First-principles data

r2SCAN+U gives VZnP2O7 (P-1, no. 2) an energy above the ground-state hull of 48 meV atom⁻¹ and a ρ of 3.94 g/cm3.
DFT (r2SCAN) gives Sn3MgBa (I4mm, no. 107) a λ at the reflectance dip of 600 nm and a reflectivity at the dip of 51 %.
r2SCAN+U+rVV10 predicts that manganese hydrazinium sulfate (P-1, no. 2) has a magnetic moment per atom of 0.00 μB/atom.
DFT (r2SCAN) gives Pd9YLa2 (P4/mmm, no. 123) a K0 of 124 GPa.